DFT results

When Fe2CoMn2Ni (space group P4mm) (on the lattice of Fe2CoPt2Ni) is calculated with rVV10, the magnetic moment is 2.34 μB per atom.
We ran r²SCAN on Fe2GaC (space group C2/m) (remark: not the ground state) and found that its magnetic moment is 0.67 μB per atom.